Computed values

PBE0-D3(BJ) on r2SCAN+rVV10 geometries predicts that the reaction Si-CH3 + H2S → Si-SH + CH4 of one molecule with one Si-CH3 bond in Si36N22C28H54 model of a-SiCN:H at 39 at% H (lowest value found among bonds of this type) (remark: barely checked against measurements; the glass is a bond-switching model; probably about 0.2 eV too low, to judge by coupled cluster on molecules; a higher saddle may lie on the way) has a saddle-point energy (isolated molecule + pristine glass taken as zero) of 1.32 eV.
r2SCAN+rVV10 predicts that the reaction HfCp(NMe2)3 → C11H22HfN3* + H* (by C-H scission; HfCp(NMe2)3 = (cyclopentadienyl)tris(dimethylamido)hafnium) at a full inhibitor layer of hexanethiol (bound by HexSH → C6H13S* + ½ H2; 5.7 per nm²) on bare Ru(0001) (1.57 nm² cell) (remark: not checked against measurements; from a constrained structure, not a true saddle; the inhibitors move aside, over an unknown barrier) has a ΔE‡ relative to the separated reactants of 6.85 eV, an activation barrier relative to the adsorbed state of 7.33 eV and a change in transition-state energy on inhibition, inhibited minus uninhibited, most favourable site on each surface of 9.91 eV.
optB88-vdW//r2SCAN+rVV10 predicts that the reaction O-H* + Si(NCO)4 → O-Si(NCO)3* + HNCO on amorphous SiO2 with 4.1 OH/nm² (1.45 nm² periodic slab model) (remark: r2SCAN+rVV10 missed its lab check on barriers; one patch of a glass that a learned potential made; the slab has a lower form) has a ΔE‡ relative to the separated reactants of 0.18 eV.
optB88-vdW//r2SCAN+rVV10 gives the reaction MoCl5 → MoCl4* + Cl* at a full inhibitor layer of acetylacetone (enol) (bound by Hacac + OH* → C5H7O2* + H2O; 3.1 per nm²), less one molecule per cell, on amorphous Ta2O5 with 4.7 OH/nm² (1.27 nm² periodic slab model) (remark: not checked against measurements; from a constrained structure, not a true saddle; one patch of a glass that a learned potential made; the reference layer relaxed to a lower form; the slab has a lower form) a ΔE‡ relative to the separated reactants of -0.96 eV and an activation barrier relative to the adsorbed state of 0.59 eV.
rev-vdW-DF2//r2SCAN+rVV10 gives the reaction [C4H9S]* + Ru(PhEt)(Et-chd) → [C4H9S]Ru(PhEt)* + Et-chd (Ru(PhEt)(Et-chd) = (1-ethyl-1,4-cyclohexadiene)(ethylbenzene)ruthenium) at a full inhibitor layer of butanethiol (bound by BuSH → C4H9S* + ½ H2; 5.6 per nm²) on bare TiN(100) (1.78 nm² cell) (remark: not checked against measurements; from a constrained structure, not a true saddle; its electronic state is in doubt; the reference layer relaxed to a lower form) a ΔE‡ relative to the separated reactants of 6.44 eV and an activation barrier relative to the adsorbed state of 6.91 eV.
optB88-vdW//r2SCAN+rVV10 gives the reaction [C5H4N]* + Ru(tmm)(CO)3 → [C5H4N]Ru(tmm)(CO)2* + CO (Ru(tmm)(CO)3 = tricarbonyl(trimethylenemethane)ruthenium) at a full inhibitor layer of pyridine (bound by pyridine → C5H4N* + ½ H2; 4.7 per nm²), less one molecule per cell, on bare W(110) (1.48 nm² cell) (remark: not checked against measurements; a structure isn't fully relaxed; from a constrained structure, not a true saddle; the true top may be higher) a ΔE‡ relative to the separated reactants of 0.65 eV and an activation barrier relative to the adsorbed state of 1.41 eV.
r2SCAN+rVV10 predicts that the reaction P-O + H2 → P-H + H-O of one molecule with one P-O bond in phosphosilicate glass (PSG) with P:Si = 1:8 (Si32P4O74 model) (lowest value found among bonds of this type) (remark: barely checked against measurements; the glass is a bond-switching model; probably about 0.2 eV too low, to judge by coupled cluster on molecules; a higher saddle may lie on the way; the H passes by way of another atom) has a saddle-point energy (isolated molecule + pristine glass taken as zero) of 2.05 eV.
r2SCAN+rVV10 gives the reaction MoO2Br2 → MoO2Br2* (in which the surface's Si-N bond parts) at a full inhibitor layer of acetic acid (bound by AcOH + NH2* → C2H3O2* + NH3; 4.3 per nm²) on amorphous Si3N4 film surface with NH2 and NH site densities of 4.3 and 4.3 nm⁻², respectively (1.16 nm² periodic slab model) (remark: not checked against measurements; its edge-sharing tetrahedra may be unusually reactive; one patch of a glass that a learned potential made; the slab has a lower form) a ΔE‡ relative to the separated reactants of -0.08 eV, an activation barrier relative to the adsorbed state of 0.90 eV, a change in transition-state energy on inhibition, inhibited minus uninhibited, most favourable site on each surface of 0.19 eV and a reaction energy with the products still adsorbed, referenced to the separated reactants of -1.10 eV.
rev-vdW-DF2//r2SCAN+rVV10 predicts that the reaction Hf(NMe2)4 → HfC8H24N4(H)* (in which the surface's O-H bond parts, with what it took from the surface in brackets; Hf(NMe2)4 = tetrakis(dimethylamido)hafnium) at a full inhibitor layer of bis(dimethylamino)dimethylsilane (bound by SiMe2(NMe2)2 + H* → SiC4H12N* + C2H7N; 1.7 per nm²), less one molecule per cell, on amorphous HfO2 with 6.7 OH/nm² (1.19 nm² periodic slab model) (remark: not checked against measurements; one patch of a glass that a learned potential made; other bonds change too) has a ΔE‡ relative to the separated reactants of -1.08 eV, a change in transition-state energy on inhibition, inhibited minus uninhibited, most favourable site on each surface of 0.79 eV and a reaction energy with the products still adsorbed, referenced to the separated reactants of -2.69 eV.
rev-vdW-DF2//r2SCAN+rVV10 predicts that the reaction [C5H7O2]* + MoCl5 → Cl* + [C5H7O2]MoCl4* at a full inhibitor layer of acetylacetone (enol) (bound by Hacac + OH* → C5H7O2* + H2O; 2.0 per nm²) on amorphous TiO2 with 4.1 OH per nm² (1.46 nm² cell) (remark: not checked against measurements; from a constrained structure, not a true saddle; one patch of a glass that a learned potential made; the constraint may raise the top) has a ΔE‡ relative to the separated reactants of -0.43 eV and an activation barrier relative to the adsorbed state of 0.31 eV.
r2SCAN+rVV10 predicts that the reaction [C6H5N]H* + MoCp2H2 → [C6H5N]MoH(C5H5)2* + H2 (MoCp2H2 = bis(cyclopentadienyl)dihydridomolybdenum) at a full inhibitor layer of aniline (bound by aniline → C6H6N* + ½ H2; 2.6 per nm²) on clean (110) facet of Mo (1.54 nm² periodic slab model) (remark: not checked against measurements; from a constrained structure, not a true saddle) has a ΔE‡ relative to the separated reactants of 2.75 eV and an activation barrier relative to the adsorbed state of 3.52 eV.
HSE06-D3(BJ)//r2SCAN+rVV10 gives the reaction O-H* + SiH3Cl → O-SiH3* + HCl on amorphous Al2O3 with 7.2 OH/nm² (1.11 nm² periodic slab model) (remark: r2SCAN+rVV10 missed its lab check on barriers; a higher saddle may lie on the way; one patch of a glass that a learned potential made; other bonds change too; the saddle may be that of another motion; the slab has a lower form) a ΔE‡ relative to the separated reactants of -0.46 eV.